Simulation summary

| Crystal | System | Functional | Remark | Result |
|---|---|---|---|---|
| adsorbate-free Mo(110) | Ru atom (bonded to 7 C, and to Mo of the surface) of intact adsorbed tricarbonyl(2,3-dimethylbutadiene)ruthenium, coverage = 0.89/nm2 | r2SCAN+rVV10 | at best metastable, as a reacted form is lower | shortest bond length Ru-C 1.99 Å; longest bond length Ru-C 2.23 Å; bond length Ru-Mo (to the surface) 2.74 Å; height above the adsorbate-free surface's top heavy atom 2.3 Å |
| adsorbate-free Ru(0001) | Ru atom (in C14H16Ru; bonded to 10 C, and to Ru of the surface) of reacted Ru(EtCp)2 (split into C14H16Ru (on Ru) and 2 × H (on Ru)), coverage = 0.99/nm2 | r2SCAN+rVV10 | other products may be lower | shortest bond length Ru-C 2.17 Å; longest bond length Ru-C 2.27 Å; bond length Ru-Ru (to the surface) 2.92 Å; height above the adsorbate-free surface's top heavy atom 2.9 Å |